First-principles data

r2SCAN meta-GGA run on Ti3Cu4 (I4/mmm), neutral Ti vacancy, site 2a at 0 0 0, Ti-rich finished: unrelaxed formation energy = 2.65 eV, change of net moment = 1.6 μB
r2SCAN meta-GGA run on rock salt TaN, dilute Mg substitutional on Ta (MgTa) (remark: with a chemical potential of -0.6 eV for the replaced atom) finished: heat of solution from its element = -2.63 eV
r2SCAN meta-GGA run on YAlGeO5 (Pbam), (100) surface, ending in half a plane of Al2O2 over 2 O, from the bulk band edges finished: electron affinity = 1.68 eV
r2SCAN+rVV10 run on As4Se3 (R-3m, No. 166), (0001) face, As termination above As and, on the other side, Se termination above As finished: mean surface energy = 0.18 J/m², cleavage energy = 22.8 meV/Å², mean tensile surface stress averaged over directions = 0.8 N/m
HSE06 on a learned potential's paths run on zinc-blende CdSe (F-43m), Cd migration by the vacancy mechanism, charge: 2, path: the easiest finished: migration barrier = 0.96 eV
r2SCAN+rVV10 with HSE06 band edges run on CdAlAsSe (R3m, No. 160), As vacancy (VAs) (remark: further charges may be stable) finished: zero phonon line (hole capture at charge 0) = 1.13 eV, relaxation energy (hole capture at charge 0) = 0.55 eV, mean phonon energy (hole capture at charge 0) = 21 meV, classical barrier to nonradiative capture (hole capture at charge 0) = 0.15 eV, emission peak if radiative (hole capture at charge 0) = 0.58 eV, emission width at 300 K (hole capture at charge 0) = 0.41 eV
DD-RSH-CAM run on akimotoite (MgSiO3) (R-3, No. 148), H interstitial (H_i) finished: transition level above valence band (+1/-1) = 7.47 eV, transition level below conduction band (+1/-1) = 2.73 eV
r2SCAN meta-GGA run on CaCu5-type YCu5 finished: nearest neighbours (Cu–Cu) = 2.48 Å, nearest neighbours (Y–Cu) = 2.89 Å
r2SCAN+rVV10 with HSE06 band edges run on C8H7KO2S (P21/c), O vacancy, site 4e at 0.1 0.06 0.66 finished: zero phonon line (electron capture at charge +1) = 2.62 eV, relaxation energy (electron capture at charge +1) = 0.96 eV, emission peak if radiative (electron capture at charge +1) = 1.66 eV, emission width at 300 K (electron capture at charge +1) = 0.60 eV
HSE06 hybrid DFT run on wurtzite ZnO (P63mc), Al on Zn's site next to a vacancy of Zn finished: net spin moment (charge +1) = 2 μB, net spin moment (charge 0) = 1 μB, net spin moment (charge -1) = 0 μB
r2SCAN meta-GGA run on Cu2ZnSiTe2S2 (C2, No. 5), (110) face, half a plane of Zn termination above Te and, on the other side, half a plane of Zn termination above S finished: mean surface energy = 0.44 J/m², mean tensile surface stress averaged over directions = 0.1 N/m
r2SCAN meta-GGA run on Ca2Pd3Ge (R-3m), (0001) surface, ending in half a plane of Ge over Ca finished: surface energy = 1.01 J/m2
HSE06 hybrid DFT run on rock salt MgO, Ga substitutional on Mg adjacent to the O vacancy (GaMg–VO) finished: binding energy (positive if they attract) (Ga_Mg(+1) + v_O(+2) → Ga_Mg–v_O(+3)) = -0.74 eV, binding energy (positive if they attract) (Ga_Mg(+1) + v_O(+1) → Ga_Mg–v_O(+2)) = -0.28 eV, binding energy (positive if they attract) (Ga_Mg(+1) + v_O(0) → Ga_Mg–v_O(+1)) = 0.79 eV, binding energy (positive if they attract) (Ga_Mg(0) + v_O(0) → Ga_Mg–v_O(0)) = 1.19 eV, binding energy (positive if they attract) (Ga_Mg(-1) + v_O(0) → Ga_Mg–v_O(-1)) = 0.78 eV
r2SCAN meta-GGA run on B2 CoGa (Pm-3m, No. 221), (111) face, half a plane of Co termination above Ga finished: moment within spheres of topmost atoms (Co) = 1.85 μB
r2SCAN meta-GGA run on MgMnRh4Ga2 (P4/mmm, No. 123), (101) face, half a plane of Rh termination above MgMn finished: work function = 4.09 eV
r2SCAN+U+rVV10 run on CoSb2O3I2 (P-1) finished: calculated layer band gap = 2.63 eV, calculated layer least direct gap = 2.83 eV, calculated layer band gap with spin-orbit coupling = 2.48 eV